Calculated properties

PBE0-D3(BJ) run on the gas-phase reaction Ga(acac) → Ga + acac, acac: acetylacetonato finished: d(Ga-O) to the leaving ligand in the reactant = 2.034 Å, total Wiberg-Mayer bond order to the leaving ligand = 1.01, QTAIM charge of the leaving ligand in the reactant = -0.74 e, vertical bond dissociation energy, electronic energy only = 482 kJ/mol